Compound; Symmetry; Functional; Remark; Intrinsic σ/τ along the a axis at 600 K [×10¹⁸ per Ω m s]; Intrinsic σ/τ along the a axis at 900 K [×10¹⁸ per Ω m s]; Conductivity-to-relaxation-time ratio (undoped, c direction, 600 K) [×10¹⁸ per Ω m s]; Conductivity-to-relaxation-time ratio (undoped, c direction, 900 K) [×10¹⁸ per Ω m s]
Ag3VSe3S; R3m; r2SCAN + SOC; The undoped crystal's own electrons and holes change the coefficient by 10 μV/K or more up to 10¹⁸ per cm³ at 600 K and up to 10¹⁹ at 900 K, and the second set's often at heavier doping and lower temperature too. Those values hang on the gap, and on giving electrons and holes the same relaxation time. r2SCAN usually makes a gap too narrow. HSE06 gives these bands a gap of 1.53 eV; 0.012; 0.25; 0.013; 0.27